sulfur at the Σ5 (001) twist grain boundary in face-centered cubic rhodium, most energetically favourable site, 1 impurity atom per 0.72 nm² by r2SCAN => shortest S-Rh distance from the solute 2.23 Å, Bader charge of the S solute -0.32 e, Voronoi volume of the S solute 14.0 Å³